First-principles data

At the LDA level, monoclinic Hf5Nb3 [Pm] (external pressure of 15 GPa) shows a longest Hf bond length in the first coordination shell of 3.056 Å and a (V − V_0)/V_0 of -9.057 %.
According to LDA, HfVNb2N4 [P2/m] (+1.6% biaxial strain in the (100) plane) has a longest Hf bond length in the first coordination shell of 2.170 Å and a relative change in the (100) interplanar spacing of -1.645 %.
At the r2SCAN level, HfZr3O8 [Pmm2] (+0.8% biaxial strain in the (100) plane) shows a longest Hf bond length in the first coordination shell of 2.062 Å and a relative change in the (100) interplanar spacing of -0.613 %.
According to PBE, orthorhombic ordered Hf0.25Ti0.75O2 [Immm] has a longest Hf bond length in the first coordination shell of 2.083 Å.
According to PBEsol, monoclinic Pb3ZrHfSnO9 [Pm] (-0.5% uniaxial deformation along [100]) has a longest Hf bond length in the first coordination shell of 2.171 Å and a mean transverse strain ε_trans of 0.131 %.
At the PBE level, monoclinic Hf2TiN3 [C2/m] (+2.4% uniaxial deformation along [001]) shows a longest Hf bond length in the first coordination shell of 2.292 Å and a mean transverse strain ε_trans of -0.621 %.
According to PBE, HfZrTi2N2 [P21] (-2.4% biaxial strain in the (010) plane) has a longest Hf bond length in the first coordination shell of 2.238 Å and a relative change in the (010) interplanar spacing of 3.224 %.
According to r2SCAN, monoclinic HfTi3VN5 [Cm] ((100) biaxial strain, ε = -1%) has a longest Hf bond length in the first coordination shell of 2.201 Å and a relative change in the (100) interplanar spacing of 0.713 %.
At the PBEsol level, orthorhombic ordered Hf0.5Zr0.5O2 [Pmmn] ((001) biaxial strain, ε = -1%) shows a longest Hf bond length in the first coordination shell of 2.052 Å and a relative change in the (001) interplanar spacing of 0.451 %.
According to PBE+D3(BJ), HfNBr [Pmmn] (at 2 GPa) has a longest Hf bond length in the first coordination shell of 2.124 Å and a (V − V_0)/V_0 of -5.177 %.
At the PBE level, orthorhombic ordered Hf0.5Ti0.5Si2 [Amm2] shows a longest Hf bond length in the first coordination shell of 3.005 Å.
According to PBE, monoclinic HfSi3O8 [C2] (+1.6% uniaxial deformation along [001]) has a longest Hf bond length in the first coordination shell of 1.943 Å and a mean transverse strain ε_trans of -0.084 %.